Simulation summary

The (11-20) surface of MgZnSSe (R3m) (4.0 Å film) was studied in PBEsol, where its electron affinity equals 3.30 eV.

Within HSE06, Ge4 Ru2 Y3 (C2/m) is found to have a theoretical band gap of 0.00 eV.

Within r²SCAN, the Co7 Ga3 (010) surface (C2/m) (8.1 Å thick film) is found to have a work function of 4.87 eV.

Ca1 In4 Pd1 (Cmcm) was studied in PBEsol, where its volume equals 23.1 Å³ per atom.